Simulation summary

K3Pb5ThF17 (No. 1)
functional: r²SCAN
remark: with a line 79% as strong at 457 cm⁻¹
Raman shift of the strongest line above 50 cm⁻¹: 287 cm⁻¹

Na2BaO (No. 129)
functional: r²SCAN
minimum eigenvalue of the electron-phonon resistivity tensor ρ_e-ph at 300 K: 6.87 micro-ohm cm
ratio of the resistivity along the least conductive direction to that along the most conductive: 22.72
Ziman resistivity ρ_e-ph at T = 77 K (r²SCAN): 1.89 micro-ohm cm
temperature coefficient of resistivity (TCR) due to electron-phonon scattering at 300 K, calculated with r2SCAN: 0.353 % per K
r2SCAN Drude scattering time τ at 300 K: 35.2 fs
r2SCAN plasma frequency: 3.71 eV

Ge13Te10S3 (No. 146)
functional: r²SCAN+rVV10
shear modulus G: 25 GPa
Young's modulus (Y): 61 GPa

corundum-type indium(III) oxide, temperature: 900, bands: hse06, carriers: electrons, doping: 19
functional: phonons at Γ and the response to a field (r²SCAN)
total (electronic + ionic) dielectric constant passed to AMSET: 12.1
effective polar optical phonon energy: 68 meV

TiTaO4 (No. 13)
functional: r²SCAN
ΔH_f: -3.14 eV/atom

Ra2BaCoO4(O2) (No. 15)
functional: r²SCAN+U
maximum local moment m_max: 2.95 Bohr magnetons
spontaneous magnetization: 0.00 T
min(E_non-FM) − E_FM: -6 meV per magnetic atom

Na2BiSbSe4(120) slab (No. 14)
functional: r²SCAN
ionization potential (IP): 5.13 eV

BiFeO3 (Cc)
functional: HSE06
total magnetic moment per atom: 0.00 μ_B/atom
lab value: BiFeO3 (perovskite): saturation moment per atom = 0.01 μB (in a saturating field, 5 K, weak ferromagnetism of canted antiferromagnet, epitaxial film, SQUID magnetometry)

BaRu2O8 (Fddd)
functional: r²SCAN
ΔH_f: -1.32 eV/atom

Sc2PdGa8(101) slab (No. 123)
functional: r²SCAN
electron work function: 4.11 eV

Be2Al2O5 (No. 8)
functional: r²SCAN
electronic contribution to the dielectric constant from r2SCAN: 2.72

ScW2N4 (No. 58)
functional: r²SCAN
volume: 11.3 Å3/atom

Zr3TeSe2 (No. 189)
functional: r²SCAN
total magnetic moment per atom: 0.00 μ_B/atom

KAsP2O7 (No. 2)
functional: r²SCAN
mass per unit volume: 2.76 g cm⁻³
signed distance to the hull of all other phases (positive above): 18 meV atom⁻¹
E_coh per atom: 4.88 eV/atom

Si3P4 (No. 12)
functional: HSE06
total magnetic moment per atom: 0.00 μ_B/atom

Pt5Si3 (No. 38)
functional: PBEsol
mass per unit volume: 14.07 g cm⁻³
signed distance to the hull of all other phases (positive above): 88 meV atom⁻¹
density of states at the Fermi energy: 0.23 per eV per atom